Within r2SCAN, UZr2TaN4 [P3m1] is found to have an enthalpy of formation of -1.64 eV/atom.
Cs3SbS3 [P2_13] was studied in r2SCAN+rVV10, where its theoretical Eg equals 2.96 eV.
LiFe2OF5 [Cm] was studied in PBE+U, where its theoretical Eg equals 2.79 eV.
Pd3TlH [Pm-3m] was studied in r2SCAN, where its bulk modulus B0 equals 151 GPa.
Within HSE06, La(AsF6)F2 [C2/c] is found to have a theoretical direct band gap of 7.51 eV.
Within a learned potential, on a structure that the potential relaxed and DFT didn't, PbBiZn3FeS7 [Pm] is found to have a MLIP-relaxed volume (no DFT relaxation) of 21.71 Å³/atom, a MLIP formation energy (MLIP-relaxed structure, no DFT relaxation) of -0.631 eV/atom and a ML-potential decomposition energy (negative if stable, structure relaxed by the potential and not by DFT) of 100 meV atom⁻¹.
Cr(OH)Cl2·H2O [Cm] was studied in r2SCAN+U+rVV10, where its maximum local moment m_max equals 2.43 Bohr magnetons, its magnetisation μ0M equals 0.34 T and its magnetic energy difference ΔE = E_other − EFM (lowest-energy other order) equals 0.8 meV per magnetic atom.
Within r2SCAN+U, Cs3FeO4 [P-42m] is found to have a density of 2.32 g/cm^3 and a ΔE vs. competing phases of 115 meV atom⁻¹.